Within r2SCAN+rVV10, the NaCl (100) (Fm3̄m)/SiB₃ (110) (Imma) interface is found to have a work per unit area to separate the interface into two free surfaces of 0.334 J m⁻², a shortest distance across the interface of 1.91 Å and an interface dipole potential of -1.93 eV.

the NaCl (110) (Fm3̄m)/CaP (101̄0) (P6̄2m) interface, coincidence cell 2 was studied in r2SCAN+rVV10, where its work per unit area to separate the interface into two free surfaces equals 0.853 J m⁻², its shortest distance across the interface equals 2.75 Å and its interface dipole potential equals 0.289 eV.

P63/mmc AuSn(0001) on F-43m SiGe(110) was studied in r2SCAN+rVV10 (remark: this method failed a lab check: work of separation), where its work per unit area to separate the interface into two free surfaces equals 1.60 J m⁻².

Fm-3m Pd(110) on P4/mmm MnIr(112) was studied in r2SCAN+rVV10, where its work per unit area to separate the interface into two free surfaces equals 5.27 J m⁻², its shortest distance across the interface equals 2.66 Å and its ΔΦ (film relative to the substrate) equals 0.658 eV.